Calculated properties

r2SCAN+rVV10 run on clean (111) surface of copper, inhibitor layer of CF3C2H4SH (bound by CF3C2H4SH → C3H4SF3* + ½ H2), 1.48 nm² cell, 0.7 molecules per nm² finished: electron work function = 4.85 eV